Computed values

rhombohedral Ag1 La1 Se1 Te1 in R3̄m, (112̄0) facet, 9.5 Å slab
functional: HISS
remark: doubtful: it includes the strain energy of another functional's geometry
E_surf: 0.4 J m-2

tetragonal TiAg₃Zn₁₂ intermetallic in P4/mmm, neutral Ti_Zn defect (site 5 of 5), supercell size: 32 atoms
functional: r2SCAN+SOC
electronic DOS in a window of about ±0.4 eV centered on the Fermi energy: 0.373 states/eV per atom

Nb3CoSb in P21/m
functional: r²SCAN
electronic DOS in a window of about ±0.4 eV centered on the Fermi energy: 0.726 states/eV per atom
G_Hill: 65.33 GPa
Young's modulus (Voigt–Reuss–Hill average): 172.0 GPa
polycrystalline Poisson's ratio ν (Hill average): 0.316
v_L (polycrystal): 5.329 km s⁻¹
polycrystalline shear wave velocity: 2.762 km s⁻¹

hafnium titanium telluride Hf₂TiTe₆, 2D form
functional: rev-vdW-DF2
remark: doubtful
electronic DOS in a window of about ±0.4 eV centered on the Fermi energy: 0.330 states/eV per atom

laurionite-type SrHOI, (010) facet, 8.4 Å slab
functional: r2SCAN+D3(BJ)
EA: 1.4 eV

D022 VAl3 in I4/mmm
functional: r²SCAN
electronic DOS in a window of about ±0.4 eV centered on the Fermi energy: 0.246 states/eV per atom

trigonal hafnium tantalum carbide HfTa₃C₂ in P3̄m1, Zr_Hf defect, 1 of 6 replaced
functional: r²SCAN
unit cell dimension a: 6.297 Å
c-axis length: 5.031 Å
avg. dopant–NN distance (3 neighbors): 2.294 Å
relative change in volume per atom: 0.225 %

ZrV2Mn in Immm
functional: GGA-PBEsol
Debye temperature Θ_D from the average sound velocity: 335.3 K

monoclinic beryllium zinc selenide Be₂ZnSe₃ in Cc, (010) facet, 16.9 Å slab
functional: LDA
remark: doubtful: it includes the strain energy of another functional's geometry
E_surf: 0.7 J m-2

Mn2Rh3Sb in P-3m1, V substituting for Mn, 1 in 12
functional: r²SCAN
electronic DOS in a window of about ±0.4 eV centered on the Fermi energy: 0.366 states/eV per atom
spin polarisation near the Fermi level: 47.80 %
total spin moment per cell: 57.95 μ_B
largest local spin magnetic moment μ_spin: 4.000 μ_B

MgZr2In in P4/mmm
functional: r2SCAN+SOC
electronic DOS in a window of about ±0.4 eV centered on the Fermi energy: 0.779 states/eV per atom

tetragonal MoCuAl₄ intermetallic in I4/mmm
functional: HSE
electronic DOS in a window of about ±0.4 eV centered on the Fermi energy: 0.143 states/eV per atom

hexagonal ordered AlP₀.₅As₀.₅ in P6̄m2, (112̄0) facet, 7.3 Å slab
functional: PBEsol+D3(BJ)
remark: doubtful: it includes the strain energy of another functional's geometry
E_surf: 1.2 J m-2

hexagonal Al1 N1 Si1 Ti1 in P6₃mc, (112̄0) facet, 5.7 Å slab
functional: MACE-MPA-0 (machine-learned potential)
remark: doubtful: the cells may differ in a second way, such as a distortion that only some of them made, so their differences needn't come from the stated change
E_surf: 1.0 J m-2

monoclinic Ga4 Ge1 Se7 in Pc
functional: HSE06+SOC
computed largest energy gap near the Fermi level: 2.488 eV
computed E_LUMO − E_HOMO: 2.488 eV

tetragonal zirconium titanium vanadium carbide Zr₂Ti₃VC₆ in P4/mmm, Nb_Ti defect (site 2 of 2), 1 of 12 replaced
functional: r²SCAN
substitution energy E_sub: 0.2 eV

VMn2Co in Fm-3m, (110) surface, 6.0 Å film
functional: r²SCAN
remark: doubtful
electronic DOS in a window of about ±0.2 eV centered on the Fermi energy: 0.442 states/eV per atom
spin polarisation near the Fermi level: -38.81 %
largest local spin magnetic moment μ_spin: 3.526 μ_B

monoclinic sodium erbium chloride Na₃ErCl₆ in P2₁/c, (010) facet, 3.6 Å slab
functional: HISS
computed bandgap energy: 4.2 eV

hexagonal NbIr₃ intermetallic in P6₃/mmc
functional: GGA-PBEsol
elastic stiffness constant C33: 696.3 GPa
elastic stiffness constant C44: 180.2 GPa
polycrystalline Poisson's ratio ν (Hill average): 0.251
v_L (polycrystal): 5.716 km s⁻¹
polycrystalline shear wave velocity: 3.297 km s⁻¹
Debye temperature Θ_D from the average sound velocity: 445.7 K

cubic SrYPb₆ intermetallic in Fm3̄m
functional: optB88-vdW
electronic DOS in a window of about ±0.4 eV centered on the Fermi energy: 0.516 states/eV per atom
G_Hill: 13.49 GPa
Young's modulus (Voigt–Reuss–Hill average): 36.55 GPa
max. Γ phonon freq. (computed cell): 130.1 cm-1
polycrystalline Poisson's ratio ν (Hill average): 0.355
v_L (polycrystal): 2.502 km s⁻¹

trigonal cobalt aluminum fluoride CoAl₂F₉ in P3̄m1, neutral Va_F defect (next to 1 Al and 1 Co), supercell size: 36 atoms
functional: HSE
electronic DOS in a window of about ±0.4 eV centered on the Fermi energy: 0.121 states/eV per atom
spin polarisation near the Fermi level: -100 %
total spin moment per cell: 11 μ_B
largest local spin magnetic moment μ_spin: 3.344 μ_B

CaY3Ni8 in Cm, Co substituting for Ni (site 3 of 4), 1 in 24
functional: GGA-PBEsol
electronic DOS in a window of about ±0.4 eV centered on the Fermi energy: 0.812 states/eV per atom
spin polarisation near the Fermi level: -3.46 %
total spin moment per cell: 0.704 μ_B
largest local spin magnetic moment μ_spin: 0.407 μ_B

SrAu2ZnGa in I-4m2
functional: r²SCAN
electronic DOS in a window of about ±0.2 eV centered on the Fermi energy: 0.436 states/eV per atom

monoclinic Br2 Ta1 Te2 in C2/m, As_Te defect (4-fold site), 1 of 16 replaced
functional: r2SCAN+D3(BJ)
substitution energy E_sub: 0.0 eV